First-principles data

[v2-sregTM] WNi3 (space group P63/mmc), +3.6% biaxial strain in the (11-20) plane: computed bandgap = 0.00 eV
[rVV10] triclinic C₁₂H₁₂Cl₄N₂Pt (space group #2): computed bandgap = 0.92 eV
[LDA] Nb4Al (space group Fmmm), +0.75% uniaxial strain along [001]: computed bandgap = 0.00 eV
[HSE06] cubic indium tin bismuth antimonide (In₄Sn₄Bi₃Sb) (space group #215), P = 1 GPa: computed bandgap = 0.00 eV
[GW (G0W0@HSE06)] Al2SiO5 (space group Pnnm), at 8 GPa: computed bandgap = 8.40 eV; vs experiment: Al2SiO5 (andalusite, Pnnm) at ambient pressure: band gap 9.2 eV (300 K, normal-incidence specular reflectance)
[HSE06] ScZrTaO6 (space group P-31c), on the lattice of ScTiTaO6: computed bandgap = 5.13 eV
[HSE03+SOC] monoclinic niobium tungsten nickel germanide (NbW₃Ni₄Ge₄) (space group #6), (001) plane strained biaxially by +0.75%: computed bandgap = 0.00 eV
[SOGGA] TaCo2Ni (space group I-4m2), +4.5% shear strain between [100] and [001]: computed bandgap = 0.00 eV
[HSE06] monoclinic Cd₄Cu₂OS₅ (space group #12): computed bandgap = 0.00 eV
[TASK] tetragonal HfFe₄Al₈ intermetallic (space group #139): computed bandgap = 0.00 eV
[HISS] orthorhombic Ti₂Ag intermetallic (space group #69): computed bandgap = 0.00 eV
[r2SCAN] monoclinic vanadium nickel silicide (VNi₂Si) (space group #11), P = 5 GPa: computed bandgap = 0.00 eV